| Crystal | Case | Method | Remark | Electronic contribution to the reaction energy [eV] | Gibbs reaction energy at 200 °C, all gases at 1 bar each [eV] | Gibbs reaction energy at 300 °C, all gases at 1 bar each [eV] | Gibbs reaction energy at 400 °C, all gases at 1 bar each [eV] |
|---|---|---|---|---|---|---|---|
| reaction 6 MoF5(g) → Mo(s) + 5 MoF6(g) | - | optB88-vdW//rev-vdW-DF2 | this method missed its lab check, putting depositions too far uphill | -3.19 | -0.97 | -0.53 | -0.09 |
| reaction Pt(CH3)2(cod)(g) + 25/4 O2(g) → Pt(s) + 10 CO(g) + 13/2 H2(g) + 5/2 H2O(g) | cod: 1,5-cyclooctadiene | RPBE//rev-vdW-DF2 | this method missed its lab check, putting depositions too far uphill | -13.58 | -23.45 | -25.16 | -26.88 |
| reaction 3 WOF4(g) + 3/2 CH3CH2I(g) → W(s) + 2 WF6(g) + 3 CO(g) + 3 H2(g) + 3/2 HI(g) | - | optB88-vdW//rev-vdW-DF2 | this method missed its lab check, putting depositions too far uphill | 7.15 | 3.31 | 2.68 | 2.06 |
| reaction Co(tmeda)Cl2(g) + 3 SiH3N(CH3)2(g) → CoSi2(s) + tmeda(g) + 3 HN(CH3)2(g) + SiCl2(g) + 3 H2(g) | tmeda: tetramethylethylenediamine | RPBE//rev-vdW-DF2 | this method missed its lab check, putting depositions too far uphill | -0.66 | -3.00 | -3.47 | -3.94 |
| reaction 1/2 [RhCl(CO)2]2(g) + 1/12 B2H6(g) → Rh(s) + 1/6 BCl3(g) + 2 CO(g) + 1/2 HCl(g) | - | RPBE//rev-vdW-DF2 | this method missed its lab check, putting depositions too far uphill | 1.51 | -0.01 | -0.29 | -0.57 |
| reaction Ti(N(CH3)2)2Cl2(g) + (CH3)3CNH2(g) → TiN(s) + 1/2 CH3CH(CH3)CH3(g) + 1/2 CH3C(CH2)CH3(g) + HN(CH3)2(g) + CH3NCH2(g) + 2 HCl(g) | - | optB88-vdW//rev-vdW-DF2 | this method missed its lab check, putting depositions too far uphill | 2.08 | -0.19 | -0.58 | -0.98 |
| reaction Co(Me-amd)2(g) + 2 HCHO(g) → Co(s) + 2 C2H2(g) + 4 HCN(g) + 2 CO(g) + 7 H2(g) | Me-amd: N,N'-dimethylacetamidinate | rev-vdW-DF2 | this method missed its lab check, putting depositions too far uphill | 12.04 | 2.36 | 0.73 | -0.91 |
| gas–solid reaction 5 Ti[N(CH3)2]4(g) + 12 SiHCl3(g) ⟶ Ti5Si3(s) + 9 SiCl4(g) + 20 CH3NCH2(g) + 16 H2(g) | - | optB88-vdW//rev-vdW-DF2 | this method missed its lab check, putting depositions too far uphill | 28.03 | 6.90 | 3.24 | -0.44 |